Computed values

When Ba3SrZr2Sn2O12 [I4mm] is calculated with GGA-PBEsol (remark: doubtful: the cell and its end members may not have kept one structure), the energy of mixing from Ba2ZrSnO6 and Sr2ZrSnO6 in the P4/mmm structure is 0.391 meV/atom.

We ran MACE-MPA-0 (machine-learned potential) on Sn2Zr2Sr3BaO12 [I4mm] (remark: doubtful: the cell and its end members may not have kept one structure) and found that its energy of mixing from Ba2ZrSnO6 and Sr2ZrSnO6 in the P4/mmm structure is 0.226 meV/atom.